Calculated properties

r2SCAN+D3(BJ) predicts that a sulfur dopant on a selenium site in 1T-titanium diselenide (space group P3̄m1, No. 164) (1 in 18) has a D(E) averaged from about 0.4 eV below to about 0.4 eV above EF of 0.231 states/eV per atom.
r2SCAN predicts that cesium aluminum molybdate (CsAlMo₂O₈) (space group P3̄m1, No. 164) has a computed max. energy gap near EF of 4.327 eV and a computed electronic gap between occupied and empty levels of 4.327 eV.
PBE+D3(BJ) gives a sheet of Hf3S2Se2Te2 (space group C2/m) (2 layers) an avg. NN distance rNN of 2.628 Å, a separation of the outermost nuclei along the surface normal of 10.28 Å and an average layer-to-layer distance of 6.447 Å.
Experimentally, MnP (Pnma) has a saturation moment per atom of 0.6 μB. PBE predicts that orthorhombic manganese phosphide has a magnetization M of 0.70 Bohr magnetons per atom.
r2SCAN gives neutral antisite beryllium on the magnesium sublattice in MgBeO₂ (space group P3m1, No. 156) (36-atom cell, from the pure elements) (remark: doubtful: it includes the strain energy of another functional's geometry) a defect formation enthalpy ΔHf of -0.20 eV.
PBE+D3(BJ) predicts that ZrHfN₂Cl₂ (space group C2/m, No. 12) has a unit cell dimension a of 18.47 Å, a cell parameter along the b axis of 3.585 Å, a c lattice constant of 6.210 Å, a ρ_calc of 5.993 g/cm3, an avg. NN distance rNN of 2.322 Å and an interaxial angle β in the conventional cell of 96.44 °.
PBE+D3(BJ) gives W₂S₃Se (space group C2/m, No. 12) a V/N of 18.1 Å³/atom.
PBE+D3(BJ) gives neutral antisite sulfur on the tungsten sublattice in 2H-WSSe (24-atom cell) (remark: doubtful: the moment doesn't fit the electron count, so bands are partly filled on this k-mesh) a M_tot per cell of 0.546 μB and a largest single-site spin moment (m_max) of 0.078 μB.
r2SCAN predicts that a (010) slab of NiCo₂VSi₂ (space group P2₁/m, No. 11) (5.3 Å film) has a D(E) averaged from about 0.2 eV below to about 0.2 eV above EF of 0.911 states/eV per atom.
PBEsol predicts that the (11-20) surface of CoCu (space group P-6m2) (4.9 Å film) has a surface energy per unit area of 2.32 J/m².
LDA gives Pb₂GeSi₉C₁₂ (space group P3m1, No. 156) a harmonic average of the effective mass of holes over crystal directions of 0.618 mₑ.
MS2 gives PdPtGeSi (space group Pmc2₁, No. 26) a D(E) averaged from about 0.2 eV below to about 0.2 eV above EF of 0.236 states/eV per atom.
CHGNet 0.3.0 (machine-learned potential) gives chromium tantalate (CrTaO₄) (space group I4₁md, No. 109) a V/N of 11.3 Å³/atom.
PBEsol predicts that SnK₈Si₃O₁₂ (space group Pm, No. 6) has a formation energy per atom of -2.13 eV per atom.
LDA gives a (112̄0) slab of zinc germanium nitride (ZnGeN₂) (space group R3m, No. 160) (9.5 Å film) an E_vac − E_CBM of 5.30 eV.
r2SCAN predicts that a neutral Zr vacancy (next to 3 C and 3 N) in Zr3CN2 (space group P-3m1) (24-atom cell) has a D(E) averaged from about 0.4 eV below to about 0.4 eV above EF of 0.168 states/eV per atom.